DFT results

rSCAN gives Mo1 Re1 Se4 in P-6m2 (remark: doubtful: it includes the strain energy of another functional's geometry) a ΔH_f of -0.43 eV/atom.
GGA-PBE gives Ge1 Si7 in P-43m a ΔH_f of 0.01 eV/atom.
RPBE gives purple plague (AuAl2) in Fm-3m a ΔH_f of -0.42 eV/atom. In experiments on it, the formation enthalpy is -30.2 kcal/mol, or -0.437 eV/atom (298 K).
r²SCAN gives C4 Ge1 Si9 in Cm a ΔH_f of 0.18 eV/atom.
GGA-PBEsol gives Hf3ZrN4 in C2/m (C2/m order with 46% unlike pairs) a ΔH_f of -1.98 eV/atom.
PET-MAD-S 1.6+D3(BJ) (machine-learned potential) gives Hg1 Pb1 S2 in R3m a ΔH_f of -0.39 eV/atom.
GGA-PBE gives Al2 Ga1 In1 S6 in R3 (remark: doubtful: it includes the strain energy of another functional's geometry) a ΔH_f of -0.76 eV/atom.
PET-MAD-S 1.6 (machine-learned potential) predicts that In1 N6 Sc4 Y1 in C2/m has a ΔH_f of -1.78 eV/atom.
GGA-PBEsol gives Cd1 Hg1 Te3 Zn1 in P3m1 a ΔH_f of -0.29 eV/atom.
r²SCAN predicts that Ge4 Ni3 Pt1 in Pm (remark: doubtful: it includes the strain energy of another functional's geometry) has a ΔH_f of -0.31 eV/atom.
GGA-PBEsol gives Al3 Cu3 Rh2 in P-6m2 (remark: doubtful: it includes the strain energy of another functional's geometry) a ΔH_f of -0.34 eV/atom.
GGA-PBE gives Mo1 Pt1 S4 in Imma (remark: doubtful: it includes the strain energy of another functional's geometry) a ΔH_f of -0.33 eV/atom.
WC predicts that Ge1 O7 Sc2 Si1 in Cm has a ΔH_f of -3.04 eV/atom.
WC gives B1 Cr1 N2 in P-6m2 (remark: doubtful: it includes the strain energy of another functional's geometry) a ΔH_f of 0.05 eV/atom.
GGA-PBE predicts that ZrO2 (zirconia) in Pbcn has a ΔH_f of -3.43 eV/atom. Measurements on ZrO2 (baddeleyite, P21/c) find a formation enthalpy of -3.8023 eV/atom.
GGA-PBE gives Mo1 O6 W1 in P21 (remark: doubtful: it includes the strain energy of another functional's geometry) a ΔH_f of -2.05 eV/atom.
optB88-vdW predicts that S7 Se3 Zr5 in P3m1 (remark: doubtful: it includes the strain energy of another functional's geometry) has a ΔH_f of -1.80 eV/atom.
PBE+U gives Eu2BO3I in P21/c a ΔH_f of -2.93 eV/atom.
r²SCAN predicts that Al7 Cu2 Ru5 in P4/mmm has a ΔH_f of -0.64 eV/atom.
MACE-MPA-0 (machine-learned potential) gives NbWCSi in Pmm2 a ΔH_f of -0.04 eV/atom.
LDA predicts that Sn4S7Se in R3m (remark: doubtful: it includes the strain energy of another functional's geometry) has a ΔH_f of -0.45 eV/atom.
GGA-PBE gives TmMn6Sn4Ge2 in P6/mmm a ΔH_f of -0.21 eV/atom.
LDA gives Ti2NbCu3 in P3m1 a ΔH_f of 0.14 eV/atom.
r²SCAN+rVV10 predicts that Cs1 Cu4 Se3 in P4/mmm (remark: doubtful: it includes the strain energy of another functional's geometry) has a ΔH_f of -0.47 eV/atom.